compound, functional, remark, thermochemical threshold energy at 0 K [eV]
the gas-phase ion-pair formation e⁻ + GeMe3Cl → GeMe2Cl⁺ + CH3⁻ + e⁻, CCSD(T)//ωB97X-D3(BJ), not checked against measurements, 10.35